Computed values

LAK + a Boltzmann-Landauer line model gives a polycrystalline C11b WSi2 interconnect line with a 1 nm nonconducting liner (trench twice as deep as wide, 295 K, diffuse walls, grain length a third of the conductor's width) (remark: not checked against measurements; some of the line model's inputs missed their lab checks; the grain boundaries' resistance may depend on the cell; the grain boundaries' resistance may not be converged; another form of a grain boundary would change it) a R/L (w$_{trench}$ = 12 nm) of 26600 Ω/μm.
transition-state theory on rev-vdW-DF2//r²SCAN+rVV10 predicts that the reaction AsH3(g) → AsH2* + H* (dissociative adsorption; AsH2 goes to the In atom and H to the P atom) at two top atoms that surface each other across a trough (bare In and bare P) on pristine InP(110) (1.47 nm² cell) (remark: r2SCAN+rVV10 missed its lab check on barriers) has a log_10 r for barrier crossing from the gas phase (r in s⁻¹ per unoccupied site, p = 1 Torr, T = 400 °C) of 4.6, a log_10 r for barrier crossing from the gas phase (r in s⁻¹ per unoccupied site, p = 1 Torr, T = 550 °C) of 4.3, a log_10 r for barrier crossing from the gas phase (r in s⁻¹ per unoccupied site, p = 1 Torr, T = 700 °C) of 4.1, a log10 surface reaction rate constant (s⁻¹, from the adsorbed state, 400 °C) of 10.7, a log10 surface reaction rate constant (s⁻¹, from the adsorbed state, 550 °C) of 11.0 and a log10 surface reaction rate constant (s⁻¹, from the adsorbed state, 700 °C) of 11.2.
rev-vdW-DF2//r²SCAN+rVV10 predicts that the reaction Si2H6(g) → SiH3* + SiH3* (dissociative adsorption; SiH3 goes to the Si adatom and SiH3 to the Si rest atom) at an adatom and the nearest rest atom (bare Si and bare Si) on clean Si(111)-2×2 with adatoms (1.54 nm² cell) (remark: r2SCAN+rVV10 missed its lab check on barriers) has an E$_{a}$ (relative to the adsorbed state) of 0.52 eV, a TS energy vs. separated reactants of 0.12 eV, an activation energy for the back reaction of 2.10 eV and an E$_{a}$,overall (largest energy increase from any state to a later one) of 0.52 eV.
RPBE gives substitution of Si by C at the coincidence interface formed by the Si-terminated (111) surface of CoSi$_{2}$ and the (0001) surface of Ti (one solute atom per 0.86 nm², matched at 7:12 surface cells, rotated by 10.9°, Ti strained by -2.2% and -2.2%) (remark: the same calculation in r2SCAN missed its lab check; an idealized interface, with no sites tried inside the Ti; the partner has distorted; the fracture surfaces are metastable; the interface was relaxed in a higher electronic state; a lower, rearranged form isn't counted; the conductor would break within itself first) a Rice-Wang strengthening energy per solute atom (positive = strengthening, negative = embrittling), solute remaining on the CoSi$_{2}$ surface of 1.52 eV.
harmonic transition-state theory on rev-vdW-DF2 gives the reaction RuO(dmbd)* → Ru(dmbd)* + O* on Ru(10-15) (dmbd: 2,3-dimethylbutadiene) (remark: this method missed its lab check on barriers; the barrier may be too low, as DFT didn't follow the whole path) a log10 of the forward rate constant in s⁻¹ at 200 °C of 8.2, a log10 of the forward rate constant in s⁻¹ at 300 °C of 9.1, a log10 of the forward rate constant in s⁻¹ at 400 °C of 9.7 and a log10 of the site-normalized backward rate constant in s⁻¹ at unit coverages, 300 °C of 5.4.
r²SCAN on HSE06 geometries gives Zr on Si's site next to a vacancy of O in α-quartz SiO2 (P3221) (charge +1, spin 1/2, about C1 symmetry, nucleus: O with 2 Si at 1.59 to 1.65 Å, 1.59 Å from the atom with the most spin) (remark: this charge is never the stable one) a nuclear quadrupole coupling constant of ¹⁷O of -4.95 MHz and a Voronoi atomic spin population ρ of 0.076 electrons.
harmonic transition-state theory on r²SCAN+rVV10//rev-vdW-DF2 predicts that the elementary step SiH$_{4}$* → SiH$_{3}$* + H* on O-covered Mo(110) with 8.0 preadsorbed O atoms per nm² (1.12 nm² cell) (remark: the same calculation in rev-vdW-DF2 missed its lab check on clean surfaces' barriers; the layer rearranges into a higher form than its reference, and a lower one may exist; an adsorbed state may be short-lived; it may split as it lands) has a log10 of the forward rate constant in s⁻¹ at 200 °C of 9.9, a log10 of the forward rate constant in s⁻¹ at 300 °C of 10.5 and a log10 of the forward rate constant in s⁻¹ at 400 °C of 10.9.
HSE06 on r²SCAN geometries predicts that amorphous Ta$_{2}$O$_{5}$ with one added In atom (mean over cells' lowest sites) (remark: not checked against measurements; a learned potential made the glass) has a (+3/+1) thermodynamic transition level above the valence band edge of 3.13 eV.
PBE0-D3(BJ) predicts that gaseous Si(NMe2)4 has a dipole moment of 0.00 D, an orbital energy of the HOMO of -5.83 eV, a calculated HOMO-LUMO separation of 5.56 eV, a ZPVE of 872.4 kJ mol⁻¹, a standard-state entropy at 298 K of 561 J/(mol K) and a harmonic wavenumber of the strongest infrared band of 2972 1/cm.
RPBE ΔSCF on r²SCAN+rVV10 geometries gives a C atom (bonded to H, C and S, and to Ti of the surface; one of 2 alike) of intact adsorbed thiophene on TiN(100) (clean surface) (coverage 0.86 per nm²) (remark: its lab check passed, but had no case like this) a BE(C 1s) relative to the Fermi edge with single-line experimental calibration of 284.20 eV.
rev-vdW-DF2 on r²SCAN+rVV10 geometries predicts that the reaction Si-H + H2O → Si-OH + H2 of one molecule with one Si-H bond in SiN:H (Si-rich, amorphous, H content 13 at.%, model Si$_{52}$N$_{56}$H$_{16}$) (at one 1.49 Å bond picked as typical, with the attacked Si bonded to 1 H, 1 N and 2 Si, and the leaving H to 1 Si) (remark: barely checked against measurements; the glass is a bond-switching model; probably about 0.2 eV too low, to judge by coupled cluster on molecules) has a TS energy (relative to the isolated molecule and bare glass) of 1.62 eV and an energy barrier relative to the most stable pre-reaction complex at the bond of 2.30 eV.
rev-vdW-DF2 gives CH$_{2}$CCHCCH$_{2}$(ads) → CH$_{2}$CCHCCH(ads) + H(ads) on Al-terminated RuAl(100) a TS C···H distance (bond cleavage) of 1.77 Å, a magnitude of the imaginary vibrational wavenumber at the saddle point, slab kept rigid of 776 1/cm, a Bader charge on the adsorbate in the transition state (net) of -3.40 e and a zero-point energy correction to the forward activation energy of -0.16 eV.
HSE06 hybrid DFT predicts that an O atom (bonded to 1 Si at 1.64 Å and 2 Al at 1.87 to 1.92 Å; 0.5 Å into the amorphous SiO2 from the SiO2/Al2O3 interface nearest the channel's lower face) in a stack of Al2O3/SiO2 on Si(001) (remark: one small model of the interface) has an oxygen partial atomic charge (IAO scheme, ground state) of -0.89 e.
rev-vdW-DF2 gives H2O2 adsorbed on bare Rh(111) (coverage 1.01 per nm², reacted: split into O (on Rh) and OH2 (on Rh), 1 O-O and 1 O-H bonds opened and 1 O-H bond formed) (remark: the same calculation in r2SCAN+rVV10 missed its lab check; other products may be lower) a reactive adsorption energy E$_{ads}$ vs. gas-phase adsorbate (more negative = stronger binding) of -3.64 eV.
PBE0-D3(BJ)//ωB97X-D3(BJ) gives gaseous ZrCl3(OEt) (name: trichloro(ethoxo)zirconium) (remark: not checked against measurements) a vertical ionization energy of 10.69 eV, a first adiabatic ionization energy of 10.08 eV, a vertical EA of 0.27 eV, an adiabatic electron affinity of 0.96 eV and a VDE (anion) of 1.87 eV.
r2SCAN meta-GGA gives Ga$_{B}$ in cubic boron arsenide (neutral) a shortest Ga–As distance around Ga (×4) of 2.30 Å and a spring constant along the Ga–As axis for each of the 4 nearest As atoms of 11.7 eV/Å².
r²SCAN-D4//rev-vdW-DF2 predicts that solid Ga(C7H9N)Cl2H (C7H9N has SMILES Cc1cncc(C)c1) (molecular crystal, space group P21/c, 4 formula units per primitive cell) (remark: the same calculation in rev-vdW-DF2 missed its lab check on differences between like compounds; melting and decomposition are ignored; this method overstates metal-organics' vapor pressures, on average over tenfold) has a vapour pressure at 25 °C expressed as log₁₀(p/Pa) of -2.6, a vapour pressure at 100 °C expressed as log₁₀(p/Pa) of 1.2, a vapour pressure at 150 °C expressed as log₁₀(p/Pa) of 3.0, a vapour pressure at 200 °C expressed as log₁₀(p/Pa) of 4.4 and a sublimation temperature at 1 Torr vapor pressure of 397 K.
HSE06+rVV10 on r²SCAN+rVV10 geometries predicts that single Pt atom on unsupported 1H-phase MoSe$_{2}$ monolayer with one substitutional O at an upper-face Se site (remark: the same calculation in r2SCAN+rVV10 missed its lab check) has a depth of the deepest binding site below the free-atom energy (positive if bound) of 2.83 eV, an E$_{TS}$ (through-sheet penetration, free atom = 0) of -0.87 eV, an energy at the most stable site relative to an adatom on the pristine sheet of 0.01 eV and an energy of the penetration transition state referenced to the adatom on the pristine sheet of 1.96 eV.
r2SCAN meta-GGA gives ZrO$_{2}$ + 3.12 at.% Lu + 3.12 at.% Ta (cation basis), orthorhombic Pbca, antipolar (stress-free, one quasi-random Zr30LuTaO64 cell) (remark: not checked against measurements) a relative energy with respect to the ferroelectric Pca2_1 phase of -10.4 meV per formula unit.
r²SCAN-D4//ωB97X-D3(BJ) gives gaseous Hf(SH)3 (name: tris(sulfanyl)hafnium) (remark: not checked against measurements) a vertical ionization energy of 7.38 eV, a first adiabatic ionization energy of 6.95 eV, a vertical EA of 0.98 eV, an adiabatic electron affinity (AEA) for forming the rearranged anion of 3.47 eV and a vertical detachment energy (VDE) of the structurally rearranged anion of 4.42 eV.
PBEsol on r²SCAN+rVV10 geometries gives a free-standing (111) film of 8 cation layers cut from polar orthorhombic (Pca21) HfO2 (polar axis c, with 4 H2O taken up on each face per 45 Å² cell) (remark: not checked against measurements) a parent-crystal ΔE vs. bulk monoclinic (P21/c) of 60.0 meV per cation.
r²SCAN + Kubo-Greenwood on PBEsol geometries gives antisite disorder in NiSi (Pnma) (long-range order parameter 0.50, where 1 is ordered and 0 random, atoms at rest, averaged over directions) (remark: not checked against measurements; the lattice partly rebuilt itself on relaxing; a cell changed shape, which a film might not allow) a ρ$_{0}$ of 163 uOhm cm.
ωB97X-D3(BJ) gives the ligand-exchange pathway from MoO$_{2}$I$_{2}$ + Zn(C$_{2}$H$_{5}$)$_{2}$ to MoO$_{2}$(C$_{2}$H$_{5}$)I + Zn(C$_{2}$H$_{5}$)I in the gas phase a length of the first reactant's molybdenum–iodine bond undergoing reaction of 2.57 Å, a Mayer bond order of the reacting Mo-I bond in the first reactant of 1.12, a Hirshfeld partial charge on the Mo atom of the first reactant of 0.75 e, a Zn–C interatomic distance for the bond undergoing reaction in the second reactant of 1.96 Å, a MBO of the reacting Zn–C bond in reactant 2 of 0.97 and a Hirshfeld partial charge on the Zn atom of the second reactant of 0.48 e.
rev-vdW-DF2 gives AlH$_{2}$F(ads) on Al$_{3}$Ta(110) with Al termination (remark: this method missed its lab check) an energy of adsorption (negative = exothermic) of -2.03 eV and a formation energy relative to Al(s), HF(g) and H$_{2}$(g) of -2.47 eV.
HISS predicts that Be$_{Ga}$ in alpha-gallium nitride (net spin 1 μB at charge 0 and 0 μB at charge -1) (remark: this level is far from its measurements; such barriers missed their lab check, and real ones can be far lower) has a classical electron capture barrier at charge 0 from the configuration coordinate diagram of 1.86 eV.
r2SCAN meta-GGA predicts that a Zn atom (bonded to 4 O; 3.74 Å from the defect) at an O vacancy (charge 0; the missing O was bonded to 1 In, 2 Ga and 1 Zn; nearest metals Ga at 1.7 Å, Ga at 1.7 Å, Zn at 1.8 Å, In at 2.7 Å and Ga at 3.2 Å) in amorphous In-Ga-Zn oxide (In:Ga:Zn = 1:3:6) (remark: not checked against measurements; a learned potential made the glass; with the core hole its sign may differ) has a ΔE$_{B}$(Zn 1s, initial state) with respect to the pristine-film Zn average of -0.01 eV and an initial-state contribution to the Zn 1s binding energy shift, referenced to the same atom with no defect present of 0.01 eV.
HSE06 hybrid DFT gives Zn$_{Al}$ in α-aluminum oxide (in its lowest form at each charge) (remark: not checked against measurements) a (0/-1) thermodynamic transition level above the valence band edge of 1.03 eV, a pressure coefficient of the (0/-1) transition level relative to the valence band maximum of 8 meV/GPa and a pressure coefficient of the (0/-1) transition level relative to the conduction band, as depth below the CBM of 43 meV/GPa.
r²SCAN-D4//ωB97X-D3(BJ) predicts that the precursor complex in the gas-phase ligand metathesis of WOCl$_{4}$ with Al(C$_{2}$H$_{5}$)$_{3}$ giving WO(C$_{2}$H$_{5}$)Cl$_{3}$ and Al(C$_{2}$H$_{5}$)$_{2}$Cl (singlet) (remark: not checked against measurements) has a ΔH(298 K) relative to separated reactants of -44.2 kJ mol⁻¹.
r²SCAN+rVV10 gives P42/nmc-phase Hf$_{0.5}$Zr$_{0.5}$O$_{2}$ whose cation sites are 3.12% Ca and whose O sites are 1.56% vacant, the vacancies compensating the dopant (clamped to the polar phase's (001) plane at -2% biaxial strain, in its own lowest orientation, one quasi-random Zr16Hf15CaO63 cell) a ⟨Z*⟩ of Ca of 2.54 e, a ⟨Z*⟩ of Hf of 5.27 e, a ⟨Z*⟩ of Zr of 5.39 e and a ⟨Z*⟩ of O of -2.66 e.
GGA-PBEsol gives ZrO$_{2}$ + 12.5 at.% Y + 12.5 at.% Ta (cation basis), orthorhombic Pbca, antipolar (stress-free, one quasi-random Zr24Y4Ta4O64 cell) (remark: not checked against measurements) a calculated bandgap energy (counting any defect levels) of 3.46 eV.
PBEsol ΔSCF on r²SCAN+rVV10 geometries predicts that a surface Zr atom (bonded to 6 O, and to S of the adsorbate; 1.7 Å below the adsorbate-free surface's top heavy atom) beside reacted EtSH (split into C2H5S (on Zr) and H (on O)) on hydroxylated monoclinic ZrO2(-111), with 4.5 bridging OH per nm² (coverage 0.75 per nm²) (remark: its lab check passed, but had no case like this; its calibration, in a metal, may not carry over; other products may be lower; less sure for a transition metal in a compound) has a Zr 3d5/2 core-electron binding energy (CEBE) from the adsorbate-free substrate's vacuum level on a scale anchored to one measured line of 185.58 eV.
RPBE//rev-vdW-DF2 predicts that the formation of TaI$_{2}$* and an adsorbed nitrogen atom from TaNI$_{2}$* on nitrogen-terminated ε-TaN(10$\bar{1}$1) has a forward barrier E$_{a}$,fwd, referenced to the adsorbed reactant of 1.68 eV.